Calculated properties

Formula & Symmetry & System & Functional & Calculated bandgap [eV] \\
\hline
Sc4NiCu3 & #123 & (110) slab, 11.2 Å film & hybrid DFT (HSE06) & 0.00 \\
YPtPdIn & #216 & - & HSEsol & 0.00 \\